Simulation summary

Q: What does r2SCAN meta-GGA give for a Ga atom (bonded to 4 O; 2.96 Å from the defect) at an O vacancy holding one H (charge -1; as H on metal; the missing O was bonded to 1 In and 2 Ga; nearest metals Ga at 1.7 Å, In at 1.9 Å, Ga at 2.1 Å, Ga at 3.1 Å and Ga at 3.6 Å) in amorphous InGaO_x (In/Ga = 1/5) (remark: such values missed their lab check; a learned potential made the glass; metals trap two of the electrons, and in HSE06 such forms are almost never as stable as charge +1; the sign means little, as η is near 1)?
A: The ⁷¹Ga NMR quadrupolar coupling parameter C_Q is 15.3 MHz and the EFG tensor asymmetry is 0.95.